Computed values

With MS-B86bl, we obtain for Ru4IrNiAl6 in P4mm, #99 (remark: doubtful: it includes the strain energy of another functional's geometry) a formation energy from the elements of -0.8 eV per atom.

With rVV10, we obtain for ordered HfSe1.25S0.75 in Pm, #6 (Pm order with 46% unlike pairs) a formation energy from the elements of -1.4 eV per atom.

With DFT (LDA), we obtain for Hf4SnS7Se3 in P3m1, #156 (remark: doubtful: it includes the strain energy of another functional's geometry) a formation energy from the elements of -1.4 eV per atom.

With DFT-PBEsol, we obtain for Ga5C3N in P6_3mc, #186 a formation energy from the elements of 0.3 eV per atom.

With optB88-vdW, we obtain for V3C in Cmcm, #63 (remark: doubtful: it includes the strain energy of another functional's geometry) a formation energy from the elements of -0.4 eV per atom.

Calculations on HgIn7 in Fm-3m, #225 with DFT-HSE06 (remark: doubtful: it includes the strain energy of another functional's geometry) yield a formation energy from the elements of 0.0 eV per atom.

Calculations on CoNi2Ga in P4/mmm, #123 with DFT (LDA) yield a formation energy from the elements of -0.2 eV per atom.

With DFT-r2SCAN, we obtain for AgCo2Cu2Al5 in C2/m a formation energy from the elements of -0.2 eV per atom.